Computed values

cubic Zr$_{6}$GeSb [Pm-3, no. 200] (cell parameters taken from Nb$_{6}$GeSb) was studied in DFT (LDA), where its density of electronic states g(E) within roughly 0.2 eV on either side of the Fermi level equals 1.111 states/eV per atom.
Within DFT (LDA), tetragonal CeTi$_{2}$B$_{2}$ [I4/mmm, no. 139] is found to have a density of electronic states g(E) within roughly 0.2 eV on either side of the Fermi level of 1.290 states/eV per atom.
tetragonal VZrCN [P4mm, no. 99] was studied in DFT (r2SCAN), where its density of electronic states g(E) within roughly 0.2 eV on either side of the Fermi level equals 0.497 states/eV per atom.
trigonal LiYbCu$_{2}$P$_{2}$ [P-3m1, no. 164] was studied in r2SCAN+rVV10, where its density of electronic states g(E) within roughly 0.2 eV on either side of the Fermi level equals 0.960 states/eV per atom.
tetragonal OsPt$_{6}$Ni [P4/mmm, no. 123] was studied in MS0, where its density of electronic states g(E) within roughly 0.2 eV on either side of the Fermi level equals 1.050 states/eV per atom, its spin polarization near the Fermi level equals -6.14 % and its highest spin moment of any atom equals 0.980 μ_B.
Within DFT-PBEsol, tetragonal YNi$_{2}$B$_{2}$C [I4/mmm, no. 139] (+1.5% shear, axes [001] and [100]) is found to have a density of electronic states g(E) within roughly 0.2 eV on either side of the Fermi level of 0.476 states/eV per atom, a ΔE vs. the undeformed cell of 0.465 meV/atom and a shear stress τ of 0.939 GPa.
tetragonal FePd$_{2}$Ga [P4/mmm, no. 123] was studied in DFT-PBEsol, where its density of electronic states g(E) within roughly 0.2 eV on either side of the Fermi level equals 1.013 states/eV per atom, its ⟨v$_{F}$⟩ equals 1.973 10⁵ m/s, its spin polarization near the Fermi level equals -84.87 %, its highest spin moment of any atom equals 2.838 μ_B, its orbital contribution to the magnetic moment of the most magnetic element equals 0.125 μ_B and its shear modulus (VRH average) equals 56.92 GPa.
hexagonal BaPd$_{5}$ [P6/mmm, no. 191] was studied in LAK, where its density of electronic states g(E) within roughly 0.2 eV on either side of the Fermi level equals 0.868 states/eV per atom.
monoclinic Cu$_{3}$AsS$_{3}$Se [Cm, no. 8] (biaxially strained by -0.75% in the (010) plane) was studied in DFT-PBEsol, where its density of electronic states g(E) within roughly 0.2 eV on either side of the Fermi level equals 0.218 states/eV per atom, its ΔE vs. the undeformed cell equals 0.953 meV/atom and its average in-plane stress (tensile positive) equals -1.007 GPa.
Within r2SCAN+rVV10, monoclinic NbMoCr$_{3}$C$_{2}$ [Cm, no. 8] (remark: doubtful: the average over energy may be far from the value at the Fermi level itself, and can even change the other way) is found to have a density of electronic states g(E) within roughly 0.2 eV on either side of the Fermi level of 0.574 states/eV per atom.
Within DFT-PBEsol, orthorhombic Cr$_{5}$Ni$_{3}$ [Cmmm, no. 65] is found to have a density of electronic states g(E) within roughly 0.2 eV on either side of the Fermi level of 1.016 states/eV per atom, a shear modulus (VRH average) of 97.31 GPa, a Young's modulus E in the Hill approximation of 260.2 GPa, a Hill-averaged Poisson ratio of 0.337, a longitudinal sound velocity v$_{l}$ (polycrystalline) of 6.879 km/s and a polycrystalline transverse sound velocity of 3.410 km/s.
Within DFT (r2SCAN), orthorhombic BaRu$_{2}$Ge$_{2}$ [Fddd, no. 70] (pressurized to 4.5 GPa) is found to have a density of electronic states g(E) within roughly 0.2 eV on either side of the Fermi level of 0.261 states/eV per atom.
tetragonal RuCo$_{2}$Ir$_{2}$ZnGa$_{2}$ [P4mm, no. 99] was studied in DFT (r2SCAN), where its density of electronic states g(E) within roughly 0.2 eV on either side of the Fermi level equals 0.368 states/eV per atom, its spin polarization near the Fermi level equals 21.46 % and its highest spin moment of any atom equals 1.660 μ_B.
hexagonal Hf$_{3}$Ti$_{3}$Ge$_{2}$Si [P-62m, no. 189] was studied in BEEF-vdW, where its density of electronic states g(E) within roughly 0.2 eV on either side of the Fermi level equals 0.514 states/eV per atom.
Within DFT-PBEsol, RuNi2Al3 [P-3m1] is found to have a density of electronic states g(E) within roughly 0.2 eV on either side of the Fermi level of 0.510 states/eV per atom.
tetragonal ZrRh$_{6}$Ga [P4/mmm, no. 123] was studied in r2SCAN-L, where its density of electronic states g(E) within roughly 0.2 eV on either side of the Fermi level equals 0.794 states/eV per atom.